hydroxylated m-HfO2(-111) with 2.3 terminal and 2.3 bridging OH groups per nm², reaction O-H* + SiH2(NEt2)2 → O-SiH2(NEt2)* + HNEt2 (first ligand exchange), lateral cell area of 1.31 nm²; HSE06-D3(BJ)//r2SCAN+rVV10 (remark: r2SCAN+rVV10 missed its lab check on barriers; a barrierless path may exist; a higher saddle may lie on the way; a lower path may exist; the by-product is still bonded; the reference surface relaxed to a lower form); energy barrier of the reverse surface reaction, from adsorbed products 0.20 eV
Si(100)-(2×1), with one H on each dimer atom, etch step (*Si)SiBr3 → *SiBr + SiBr2(g) (SiBr2 leaving; once the site has reacted with 2 HBr), 1.18 nm² cell; HSE06-D3(BJ)//r2SCAN+rVV10 (remark: r2SCAN+rVV10 missed its lab check on barriers; may include the relief of strain in an etched pit; the saddle may be that of another motion); backward activation energy Ea,b (adsorbed products as reference) 0.08 eV
α-AlF3(01-12) with one added AlF3 unit, ligand transfer F* + BCl3 → Cl* + BFCl2, which hands Cl to the added Al atom (originally bonded to 5 F; already with 2 Cl in place of as many F), 1.92 nm² cell; ωB97M-V//r2SCAN+rVV10 (remark: r2SCAN+rVV10 missed its lab check on barriers; a higher saddle may lie on the way; other bonds change too; the barrier may be largely the molecule's release from another site); transition-state energy relative to the adsorbed products 0.47 eV
structural model 2 of the Si(001)/SiO2 interface, Si dangling bond (backed by three Si, a centre of the Pb family) near the interface, 1.2 Å into the Si from interface 2, total charge 0, reaction: Si-H + HF → Si-F + H2; HSE06 (remark: one path at one site in one model; more than one step, with one saddle converged; the products have a lower arrangement; not checked against measurements); reverse barrier 1.88 eV